Computed values

Task: estimate the HSE06 hybrid DFT result for Co2 W1 [Cmcm].
Answer: lowest optical phonon at the zone centre (negative if imaginary) 115.6 cm⁻¹

Task: estimate the r²SCAN+D3(BJ) result for Al1 Ga1 Te3 [Cmc2₁].
Answer: lowest optical phonon at the zone centre (negative if imaginary) 35.99 cm⁻¹

Q: What does r2SCAN meta-GGA give for delafossite ScCuO₂ [R3̄m] (+0.5% isotropic strain within the (112̄0) plane)?
A: The lowest optical phonon at the zone centre (negative if imaginary) is 138.5 cm⁻¹.

Q: What does GGA-PBEsol give for CaAg4P2 [Cmmm]?
A: The lowest optical phonon at the zone centre (negative if imaginary) is 76.91 cm⁻¹.